Computed values

r²SCAN+rVV10 predicts that an m-Hf0.5Zr0.5O2 (110) slab in vacuum (P21/c, 7 cation layers) (clean surfaces, Hf and Zr occupying alternate lattice planes) (remark: not checked against measurements; the k-mesh can miss a band edge) has an EEA from the bulk CB edge on the high-vacuum-level side of the film of 1.96 eV and an Eea relative to the bulk conduction-band edge (face with the lower vacuum energy) of 1.82 eV.
r²SCAN+rVV10 gives an m-HfO2 (111) slab in vacuum (P21/c, 5 cation layers) (2 N substituted for 3 O, 1× per 49 Å² surface cell on each side) (remark: not checked against measurements; the k-mesh can miss a band edge) an Eea relative to the bulk conduction-band edge (mean of both sides) of 2.09 eV.
one-shot HSE06 on r²SCAN+rVV10 orbitals and geometries predicts that an m-ZrO2 (-111) slab in vacuum (P21/c, 8 cation layers) (H2O coverage of 4 per 44 Å² on each side) (remark: not checked against measurements; some molecules are loosely bound and turn easily; sensitive to the arrangement of H; the k-mesh can miss a band edge) has an EEA from the bulk CB edge on the high-vacuum-level side of the film of 1.05 eV and an Eea relative to the bulk conduction-band edge (face with the lower vacuum energy) of 1.00 eV.
one-shot HSE06 on r²SCAN+rVV10 orbitals and geometries gives a self-supporting (110)-cut sheet of tetragonal anatase (I41/amd) TiO2 made up of 4 layers of cations (adsorbate-free) (remark: not checked against measurements; one-shot gaps come out too wide in this compound; the k-mesh can miss a band edge) an electron affinity E_vac − EC (avg. of both sides) of 3.35 eV and a theoretical E_gap (counting any surface states) of 4.87 eV.